Task: estimate the HSE06 hybrid DFT result for NbAlO4 [Cmmm].
Answer: volume 10.2 Å³ per atom

Q: What does SCAN+rVV10 give for CuNiSr2 [R3m]?
A: The density of states within about 0.2 eV of the Fermi level is 0.732 states/eV per atom.

Task: estimate the MACE-MPA-0 (machine-learned potential) result for full-Heusler GaMnCo2 (uniaxial strain ε = +0.8% along [110]).
Answer: energy relative to the unstrained cell 0.576 meV/atom and uniaxial stress, positive in tension 1.953 GPa

Task: estimate the PET-OMat-S+D3(BJ) (machine-learned potential) result for Al3As2Sb [I-4m2] (under biaxial strain of +0.75% in the (110) plane).
Answer: mean lattice thermal conductivity at 300 K 33.91 W/(m K), lattice thermal conductivity across the c axis at 300 K 38.66 W/(m K) and mean lattice thermal conductivity at 300 K with a single isotope of each element 34.31 W/(m K)